Calculations on the neutral vanadium self-interstitial in orthorhombic V2NbMoTe8 (space group Pmm2) (24-atom cell) with r²SCAN+rVV10 (remark: doubtful) yield a density of states within about 0.4 eV of the Fermi energy of 0.437 states/eV per atom, a DOS spin polarization near E_F of -32.14 %, a total spin magnetic moment of the cell of 4.192 μB and a maximum local spin moment of 1.687 μB.